compound  case  method  remark  initial-state In 1s binding energy relative to the average for indium in the defect-free film [eV]  initial-state In 1s core-level binding energy shift relative to the same atom in the defect-free structure [eV]
amorphous In-Ga-O with In:Ga = 2:1  In atom (with a share of the trapped electrons; neighbours O at 2.07, 2.12 and 2.22 Å; nearest metal In at 2.86 Å; 3.28 Å from the defect) at interstitial H (charge -1; as a hydroxyl; nearest metals In at 2.6 Å, In at 2.6 Å, In at 2.8 Å, In at 2.9 Å and In at 3.3 Å)  DFT (r2SCAN)  not checked against measurements; a learned potential made the glass; metals trap two of the electrons, and in HSE06 such forms are almost never as stable as charge +1; without the cell's charged background, about 0.2 eV higher per unit of positive charge; with the core hole its sign may differ  0.06  -0.02